Compound, Case, Theory, Remark, per-cell infrared absorption intensity for light polarized normal to the surface [km/mol]
amorphous SiO2 with a surface OH density of 4.1 nm⁻², "band of the Si-O stretch of O bonded to Hf and Si (mixed with the bend of OH bonded to Si; motion of the slab's own bonds; the lower in wavenumber of 2 such; 2 modes per cell) at the reacting site after the step O-H* + O-Hf(NEtMe)3* → (O)2Hf(NEtMe)2* + HNEtMe (earlier: Hf(NEtMe)4 binds at O-H and loses NEtMe as HNEtMe), A_cell = 1.5 nm²", PBEsol, "not checked against measurements; one small patch, and a learned potential made the glass; the product may have lower forms", 6.3